Computed values

Compound  Space group  Case  Theory  Remark  Result
surface-hydroxylated α-Al2O3(0001) with bridge-bonded OH at an areal density of 15.3 nm⁻²  -  band of the antisymmetric Si-O stretch of O bonded to two Al and Si (mixed with the rock of CH3 bonded to Si; one mode per cell) at the reacting site after the step O-H* + O-SiMe2(NMe2)* → (O)2SiMe2* + HNMe2 (earlier: SiMe2(NMe2)2 binds at O-H and loses NMe2 as HNMe2), 1.4 nm² supercell  GGA-PBEsol  such values missed their lab check in r2SCAN+rVV10; the product may have lower forms  harmonic frequency 863 cm-1
bixbyite In2O3  -  oxygen-site phosphorus (P_O), 1E20 defects/cm3 of charge +3, P shifted off its lattice site (interstitial-like, adjacent vacancy), phonon scattering by carriers not included  HSE06 (partly with r²SCAN force constants) + T-matrix and Boltzmann transport  the same calculation in r2SCAN missed its lab check on dopants that give free carriers; the defect's scattering is probably a little low  phonon thermal conductivity at 300 K with mean free paths limited to 20 nm by boundary scattering 2.78 W m-1 K-1; phonon thermal conductivity at 300 K with mean free paths limited to 100 nm by boundary scattering 3.85 W m-1 K-1; phonon thermal conductivity at 300 K with mean free paths limited to 1000 nm by boundary scattering 5.89 W m-1 K-1
N_O near the a-Al2O3/a-In3GaZn2O8 interface  -  z = 0.1 Å into a-In3GaZn2O8 (z = 0 at interface 1), bonding neighbors: 1 Al, 1 Ga, 1 In  r²SCAN  one site in one model; not converged with the cell's size; the same calculation in HSE06 missed its lab check  effective correlation energy U_eff at charge state 0 0.25 eV
ligand-exchange pathway from HfH(CH3O)3 + BH3 to HfH2(CH3O)2 + BH2OCH3 in the gas phase  -  -  collision-limit rate theory on ωB97M-V//ωB97X-D3(BJ)  not checked against measurements; no saddle was found, and the real rate may be far lower; the pair may be trapped as a complex  upper limit to log₁₀ k at 100 °C (high-pressure limit, k in cm³ molecule⁻¹ s⁻¹) -11.6; upper limit to log₁₀ k at 200 °C (high-pressure limit, k in cm³ molecule⁻¹ s⁻¹) -10.7; upper limit to log₁₀ k at 300 °C (high-pressure limit, k in cm³ molecule⁻¹ s⁻¹) -10.1; upper limit to log₁₀ k at 400 °C (high-pressure limit, k in cm³ molecule⁻¹ s⁻¹) -9.7
AsH3 adsorbed on GaN(0001), with NH2 on three in four of the top Ga atoms and NH3 on the rest  -  coverage 0.95 per nm², intact  r²SCAN+rVV10  not checked against measurements; the slab has an unscreened polarization field  energy of adsorption, negative when adsorption is favorable -0.22 eV
adsorbate-free Ir(111)  -  surface Ir atom (bonded to 9 Ir, and to Cl of the adsorbate; level with the adsorbate-free surface's top heavy atom; one of 5 alike) beside the adsorbed product of the step MoCl5 → MoCl4* + Cl*, 0.98 nm⁻² coverage  PBEsol ΔSCF on r²SCAN+rVV10 geometries  its lab check passed, but had no case like this; the product may have lower forms  Ir 4f7/2 binding energy (referenced to the Fermi level, calibrated to one measured line) 60.49 eV; iridium 4f7/2 core-electron binding energy shift (ΔCEBE) from the same level in the substrate -0.32 eV
H2O2* dissociation to 2 OH* on the Rh(111) surface covered with 9.9 CO per nm²  -  1.01 nm² surface supercell  harmonic transition-state theory on optB88-vdW//rev-vdW-DF2  the same calculation in rev-vdW-DF2 missed its lab check on clean surfaces' barriers; any barrier to entering the layer is left out  log₁₀ of the reaction probability per gas-surface collision at 300 °C, without blocking by the layer -0.1
N on O's site near the interface of amorphous Al2O3 on amorphous InGaZn4O7  -  5.2 Å into the amorphous Al2O3 from interface 1, at a site bonded to 3 Al  HSE  one site in one model; a metastable level; this method missed its lab check; includes rebonding  vertical defect level above the valence band edge of amorphous InGaZn4O7, charge state -1 to 0 0.14 eV; reorganisation energy released in charge state 0 after vertical charge transition from -1 1.90 eV; total mass-weighted displacement, 0/-1 4.7 amu^½ Å
aqueous oxidation of the Ge-Ge bond of Ge(OGeH3)(GeH3)2-GeH3 (a cluster model of germanium under its native oxide) by H2O2  -  concerted oxidation with 3 additional explicit waters, etchant concentration 1 mol L⁻¹  PBE0-D3(BJ)/SMD//B3LYP-D4  this method missed its lab check; ωB97M-V's barriers for Ge and SiGe are far above those from measured etch rates  Gibbs free energy barrier at 25 °C (largest rise from the reactants or any preceding minimum) 141.1 kJ/mol; log10(k_Eyring/s⁻¹) per bond at 25 °C with 1 mol/L etchant -11.9
adsorbate-free Ti(0001)  -  surface Ti atom (bonded to H and 9 Ti, and to N and C of the adsorbate; 0.1 Å above the adsorbate-free surface's top heavy atom) beside reacted SiMe2(NMe2)2 (split into C4H10NSi (on Ti), 2 × H (on Ti) and C2H6N (on Ti)), 0.84 nm⁻² coverage  r²SCAN+rVV10  other products may be lower  Ti–H bond length 2.06 Å; minimum bond distance r_min(Ti–Ti) 2.82 Å; longest Ti–Ti bond 3.09 Å; surface–adsorbate Ti–N bond length 2.13 Å; surface–adsorbate Ti–C bond length 2.50 Å
bare Ru(0001)  -  band of the antisymmetric Ga-C stretch of CH3 bonded to Ga (one mode per cell) at the reacting site after the step GaMe3 → GaMe2* + Me*, 1.0 nm² cell  rev-vdW-DF2  the product may have lower forms  mean bond distance of the stretching bonds 2.004 Å
reaction Co(acac)3(g) + 2 SiH3CH3(g) → CoSi2(s) + 11/5 CH2CCCCH2(g) + 6 CO(g) + 121/10 H2(g)  -  acac: acetylacetonate  rev-vdW-DF2  this method missed its lab check, putting depositions too far uphill  electronic reaction energy ΔEr 18.39 eV; thermodynamic driving force as ΔG of reaction at 200 °C, each gas at 1 bar 4.17 eV; thermodynamic driving force as ΔG of reaction at 300 °C, each gas at 1 bar 1.76 eV; thermodynamic driving force as ΔG of reaction at 400 °C, each gas at 1 bar -0.67 eV
gas-phase reaction of Mo(C6H6)(CO)2 with SiH2Cl2 giving the oxidative-addition product MoH(SiHCl2)(C6H6)(CO)2  -  -  ωB97X-D3(BJ)  the bond is only partly broken in the product  Si–H distance in the product (broken bond) 1.86 Å; Mayer bond order between the formerly bonded Si and H atoms in the product 0.32; r(Mo–Si) for the bond formed in the product 2.42 Å; Mayer bond order (MBO) of the newly formed Mo–Si bond in the product 0.83; r(Mo–H) for the bond formed in the product 1.72 Å; Mayer bond order (MBO) of the newly formed Mo–H bond in the product 0.58
non-crystalline Ga-Zn oxide of metal composition Ga:Zn = 1:5  -  O atom (bonded to 1 Ga and 2 Zn; 3.41 Å from the defect) at interstitial H (charge +1; as a hydroxyl; nearest metals Zn at 2.5 Å, Zn at 2.5 Å, Zn at 2.6 Å, Zn at 2.8 Å and Zn at 2.9 Å)  LAK on r²SCAN geometries  such values missed their lab check; a learned potential made the glass; includes a lasting rearrangement of the glass  ¹⁷O quadrupolar coupling constant C_Q 3.73 MHz
clean (001) surface of Si0.75Ge0.25, 2×1-reconstructed  -  gain peak (mostly the Ge-H stretch of GeH3 bonded to Si) in the infrared difference spectrum (after less before, reacting groups only, field normal to the surface, 20 cm-1 line width) of the step GeH4(g) → GeH3* + H* (at the two atoms of one dimer (bare Si and bare Si)), 2.4 nm² supercell  r²SCAN+rVV10  not checked against measurements; the product may have lower forms  ΔIIR gained per cell (equal-height single line) 34 km/mol
4H-SiC  P63mc  P on C's site next to a vacancy of Si, 4H polytype, charge -3, C3v symmetry  PBEsol at r²SCAN's lattice  -  mean separation of the defect's phosphorus atom from 3 neighbouring silicon atoms 2.223 Å
clean h-La2O3(0001) surface  -  surface O atom (bonded to 3 La, and to Ru of the adsorbate; 0.1 Å above the adsorbate-free surface's top heavy atom) beside intact adsorbed RuO4, 0.83 nm⁻² coverage  r²SCAN ΔSCF on r²SCAN+rVV10 geometries  its lab check passed, but had no case like this; the substrate's O line converged slowly; a little less sure, as it converged slowly  oxygen 1s core-electron binding energy shift (ΔCEBE) from the same level in the substrate 0.18 eV; O 1s XPS shift due to final-state effects, measured from the substrate's own peak -0.39 eV
zinc-blende ZnS  -  sulfur-site boron (B_S)  r²SCAN with HSE06 band edges  the host's gap may be too narrow  acceptor level (1-/0) above Ev 1.65 eV; acceptor level (1-/0) below Ec 1.73 eV; double acceptor level (2-/1-) above Ev 2.57 eV; double acceptor level (2-/1-) below Ec 0.80 eV
O vacancy close to the interface between Al2O3 and 4H-SiC(0001)  -  depth 0.8 Å from interface 1 into amorphous Al2O3, 4H-SiC Si face (0001)  HISS  one site in one model; one charge is only metastable; includes a wider rearrangement of the stack; the same calculation in HSE06 missed its lab check  (0/-1) charge transition level above the VBM of 4H-SiC 4.95 eV
α-In2Se3-type Ga2S2Se QL, atomic order S-Ga-S-Ga-Se (bottom first)  -  coherent reversal at constant lattice from tetrahedral-bottom, octahedral-top, s = all-atom path length, polar form with tetrahedral site at bottom  r²SCAN+rVV10  not checked against measurements  energy relative to the starting structure at path length s = 2.36 Å 81.1 meV per 5-atom cell; energy relative to the starting structure at path length s = 2.75 Å 82.9 meV per 5-atom cell; energy relative to the starting structure at path length s = 3.06 Å 79.7 meV per 5-atom cell; energy relative to the starting structure at path length s = 3.33 Å 71.1 meV per 5-atom cell; energy relative to the starting structure at path length s = 3.65 Å 52.8 meV per 5-atom cell; energy relative to the starting structure at path length s = 3.96 Å 36.3 meV per 5-atom cell
vacant O site near the interface of La-doped HfO2/SiO2 on Si(001)  -  0.3 Å into the amorphous SiO2 from interface 3, the second interface of SiO2 with HfO2, total charge 0, reaction: the O vacancy + H2 → 2 H on its cations  HSE06 + transition-state theory with a kT/h prefactor  one path at one site in one model; not checked against measurements  decadic logarithm of the ZPVE-corrected rate constant of the reverse reaction in s⁻¹ at 125 °C -3.5; decadic logarithm of the ZPVE-corrected rate constant of the reverse reaction in s⁻¹ at 400 °C 3.4
HfO2  Pca21  Al on Hf's site next to Y on Hf's site, charge -1, spin 1/2, about C1 symmetry, nucleus: Hf with 7 O at 2.02 to 2.29 Å, 2.29 Å from the atom with the most spin  HSE  this charge is never the stable one; the electron may be partly the host's own  atomic spin population (Voronoi partitioning) -0.007 electrons; integrated d spin density inside the atomic PAW sphere -0.006 electrons
non-crystalline Ga-Zn oxide of metal composition Ga:Zn = 1:1  -  O atom (bonded to 1 Ga and 3 Zn at 1.85 to 2.08 Å), pristine structure from quench run 8  r²SCAN with semicore states  such values missed their lab check; a learned potential made the glass  ¹⁷O quadrupolar coupling constant C_Q -3.25 MHz
cubic AuAl2  Fm-3m  Pd impurity, element-rich limits at μi = μi(pure element) or where a vacancy formation energy reaches zero, other compounds neglected  r²SCAN  this method missed its lab check  equilibrium activation energy for diffusion by the Al vacancy mechanism, relative to its most stable site (Au-rich limit) 2.31 eV; equilibrium activation energy Q for diffusion via Al vacancies in the Al-rich limit, measured from its lowest-energy site 5.21 eV
HfZrO4  Pc  defect pair of the hydrogen interstitial and zirconium-site aluminum (H_i–Al_Zr), polar orthorhombic phase, Hf and Zr in alternate (001) planes, charge -1, spin 1/2, about C1 symmetry, nucleus: Al with 6 O at 1.88 to 2.04 Å, part of the defect, 3.91 Å from the atom with the most spin  r²SCAN on HSE06 geometries  this charge is never the stable one; the isotropic part lacks core polarization  ²⁷Al isotropic hyperfine coupling constant 0.85 MHz; b(²⁷Al) = (A∥ − A_iso)/2 0.30 MHz
Mo3Si  Pm-3n  N migration by the interstitial mechanism, under 1 bar each of NH3 and H2, as if the solution stayed dilute and no compound formed  r²SCAN+rVV10 + harmonic transition-state theory on rescaled r²SCAN geometries and vibrations  not checked against measurements  log10 permeability in atoms/(m·s) at 100 °C -25.9; log10 permeability in atoms/(m·s) at 400 °C -3.6; log10 permeability in atoms/(m·s) at 800 °C 6.9
In vacancy close to the interface between Al2O3 and the In-terminated InP(001) surface  -  interface 1 (Al2O3 on the upper cation-terminated (001) face of InP), 6.5 Å into InP, bonded to 4 P  HSE  one site in one model; the defect moves or rebonds away from this site  total spin magnetisation in charge state +1 0.00 μB; shortest P-P distance across the vacancy in charge state +1 2.24 Å
gaseous Pt(MeCp)(OH)3  -  -  ωB97X-D3(BJ)  -  molecular dipole moment 5.49 D
reaction MoBr4(g) + SiHCl3(g) → Mo(SiCl3)Br3(g) + HBr(g)  -  -  r²SCAN-D4//ωB97X-D3(BJ) (ωB97X-V for some structures)  not checked against measurements  activation enthalpy at 298 K relative to the separated reactants on the triplet surface 126.9 kJ/mol
RuAl(110)/O-terminated α-quartz SiO2(0001) coincidence interface with Mg substituted on Al sites  -  1.26 nm² of interface per solute atom, surface cell ratio 10:6, relative rotation 0°, residual SiO2 strain 1.1% / -1%  RPBE  not checked against measurements; an idealized interface, with no sites tried inside the SiO2; the partner has distorted; the host has moments that may be an artifact; the interface was relaxed in a higher electronic state  E_seg at the most stable segregation site, relative to a substitutional site in bulk RuAl (negative if bound) -2.19 eV
α-quartz SiO2  P3221  Zr on Si's site next to a vacancy of Si, net spin 1 μB at charge +1 and 0 μB at charge 0  HISS  -  offset ΔQ of the potential energy curve minima for charge states +1 and 0 4.50 amu^½ Å; largest single-atom relaxation between charge states +1 and 0 0.29 Å
an O vacancy with added S near the interface of amorphous HfO2 on amorphous InGaZnO4  -  0.0 Å into the amorphous HfO2 from interface 1  TASK  one site in one model; a metastable level in HSE06; includes a wider rearrangement of the stack; the same calculation in HSE06 missed its lab check  Fermi level above the amorphous InGaZnO4 VBM at which charge states +1 and 0 have equal formation energy 1.02 eV